Computed values

* Sr<sub>3</sub>Ga<sub>2</sub>O<sub>6</sub> (No. 139): r2SCAN mean atomic volume 14 Å3/atom
* Ga2TeSe2 (Cc), (110) surface: r2SCAN+rVV10 (remark: may be polar) surface energy γ 0.5 J/m^2
* Zr<sub>2</sub>NiGa<sub>3</sub> (No. 8): phonons alone in r2SCAN, at 300 K electron MFP at room temperature (r²SCAN, incl. SOC correction if any) 4.8 nm, r2SCAN electron-phonon resistivity at room temperature, SOC-corrected where applicable 41.41 μΩ-cm
* BaNb<sub>8</sub>O<sub>14</sub> (No. 55): r2SCAN lattice thermal conductivity along the a axis at room temperature from the Boltzmann transport equation with r2SCAN 5.38 W/m·K, b-axis lattice thermal conductivity at room temperature from the Boltzmann transport equation with r2SCAN 6.29 W/m·K, κ<sub>L</sub>,c(300 K) from DFT (r2SCAN) + phonon BTE 7.88 W/m·K, phonon mean free path at 50% cumulative lattice thermal conductivity at room temperature (BTE, r2SCAN) 68.2 nm, average lattice thermal conductivity κ<sub>L</sub> at room temperature without isotope scattering (Boltzmann transport equation, r2SCAN) 6.59 W/m·K, four-phonon contribution to the total scattering rate of heat-carrying phonons at room temperature (BTE, r2SCAN) 3.1 %
* YAlN<sub>2</sub> (No. 26): HSE06 theoretical energy gap 2.7 eV
* CaBiTaO5 (P21): r2SCANh electronic contribution to the dielectric constant 4.50, frequency of the softest optical mode at the Brillouin-zone center 53 1/cm, highest Γ-point phonon frequency including LO–TO splitting 864 1/cm
* PaTaO5 (Pbcm, #57): r2SCAN shear modulus G 75 GPa, Young's modulus of elasticity 197 GPa
* HgZnS<sub>2</sub> (No. 160): r2SCAN theoretical energy gap 0.8 eV